an extra Pd atom in amorphous Si3N4 (charge 0, mean over cells) was studied in r²SCAN+rVV10 on r²SCAN geometries (remark: not checked against measurements; a learned potential made the glass; the guest binds to a flaw of the glass in some cells; the glass settles at the lowest site, which raises the barrier), where its effective migration barrier over 10 Å, measured from the lowest site equals 2.93 eV.

Within DD-PBE0 on r²SCAN geometries, Au interstitial in a-HfSiO₄ (charge +1, mean over cells) (remark: not checked against measurements; a learned potential made the glass; a lower path may be missing) is found to have an effective migration barrier over 10 Å, measured from the lowest site of 1.31 eV.

Within r²SCAN, an extra Ag atom in hydrogenated amorphous silicon carbonitride (SiCN:H) with 39% H (charge 0, mean over cells) (remark: not checked against measurements; the glass is a bond-switching model) is found to have an effective migration barrier over 10 Å, measured from the lowest site of 0.69 eV.

Within HSE06 on r²SCAN geometries, Ge interstitial in a-La₂O₃ (charge +2, mean over cells) (remark: not checked against measurements; a learned potential made the glass; a saddle is unconfirmed; a lower path may be missing; the glass settles at the lowest site, which raises the barrier) is found to have an effective migration barrier over 10 Å, measured from the lowest site of 6.26 eV.

In interstitial in a-HfO₂ (charge +3, mean over cells) was studied in r²SCAN (remark: not checked against measurements; a learned potential made the glass; a lower path may be missing), where its effective migration barrier over 10 Å, measured from the lowest site equals 3.75 eV.

Co interstitial in a-LaAlO₃ (charge 0, mean over cells) was studied in HSE06 on r²SCAN geometries (remark: not checked against measurements; a learned potential made the glass), where its effective migration barrier over 10 Å, measured from the lowest site equals 1.60 eV.

an extra Y atom in amorphous HfO2 (charge +3, mean over cells) was studied in PBEsol on r²SCAN geometries (remark: not checked against measurements; a learned potential made the glass; a lower path may be missing; the glass settles at the lowest site, which raises the barrier), where its effective migration barrier over 10 Å, measured from the lowest site equals 4.66 eV.

an additional Rh atom in organosilicate glass (SiCOH) containing one CH3 group for every three Si (charge +1, mean over cells) was studied in PBEsol on r²SCAN geometries (remark: not checked against measurements; the glass is a bond-switching model), where its effective migration barrier over 10 Å, measured from the lowest site equals 0.85 eV.

Rh interstitial in a-Hf₂Si₂O₅N₂ (charge +1, mean over cells) was studied in DD-PBE0 on r²SCAN geometries (remark: not checked against measurements; a learned potential made the glass), where its effective migration barrier over 10 Å, measured from the lowest site equals 2.04 eV.

Within r²SCAN+rVV10 on r²SCAN geometries, one excess Bi atom in hydrogenated a-SiN at 20 at.% H (charge 0, mean over cells) (remark: not checked against measurements; the glass is a bond-switching model; a lower path may be missing; charge or spin leaves the guest in some cells; an electronic state is unsure) is found to have an effective migration barrier over 10 Å, measured from the lowest site of 4.28 eV.

a single Ag impurity in phosphosilicate glass at 1 P : 8 Si (charge 0, mean over cells) was studied in r²SCAN (remark: not checked against measurements; the glass is a bond-switching model), where its effective migration barrier over 10 Å, measured from the lowest site equals 0.92 eV.

Ir interstitial in a-GeS₂ (charge +1, mean over cells) was studied in r²SCAN (remark: not checked against measurements; a learned potential made the glass; the guest binds to a flaw of the glass in some cells; a lower path may be missing), where its effective migration barrier over 10 Å, measured from the lowest site equals 2.90 eV.